DFT results

MPB, on r2SCAN with the gap of HSE06 run on Zn3Al2Te6 (R3, no. 146) finished: minimum pitch between two waveguides at 532 nm = 460 nm
MPB, on r2SCAN with the gap of HSE06 run on LiCaMgSiN3 (C2/m) finished: minimum pitch between two waveguides at 532 nm = 863 nm
MPB, on r2SCAN with the gap of G0W0 from r2SCAN run on Sr2MgWO6 (I4/m), gap: G0W0, wavelength: 532, height: 106 finished: minimum pitch between two waveguides at 532 nm = 949 nm
MPB, on r2SCAN with the gap of HSE06 run on strontium zinc oxide (Pnma, no. 62) finished: minimum pitch between two waveguides at 532 nm = 1048 nm
MPB, on r2SCAN with the gap of HSE06 run on HfSnO4 (Cmmm, no. 65) finished: minimum pitch between two waveguides at 532 nm = 926 nm
MPB, on r2SCAN with the gap of HSE06 run on Sr4Al6MoO16 (I-4m2, no. 119) finished: minimum pitch between two waveguides at 532 nm = 1898 nm
MPB, on r2SCAN with the gap of HSE06 run on ordered Ga0.75Al0.25N (Pm, no. 6) finished: minimum pitch between two waveguides at 532 nm = 772 nm